Simulation summary

Task: estimate the r²SCAN+D3(BJ) result for wurtzite-derived Mg2PN3 (-0.5% [001] uniaxial strain) (remark: without LO-TO splitting).
Answer: highest Γ-point phonon frequency 1014 1/cm

Task: estimate the PBEsol result for Au6As2O6SeS [R3] (on the lattice of Ag6As2O6SeS) (remark: without LO-TO splitting).
Answer: highest Γ-point phonon frequency 1036 1/cm

Q: What does PBEsol give for ilmenite-type zinc metastannate [R-3, no. 148] (remark: without LO-TO splitting)?
A: The highest Γ-point phonon frequency is 607 1/cm.

Task: estimate the MACE-MPA-0 (machine-learned potential) result for strontium zinc oxide [P3121, no. 152] (remark: without LO-TO splitting).
Answer: highest Γ-point phonon frequency 564 1/cm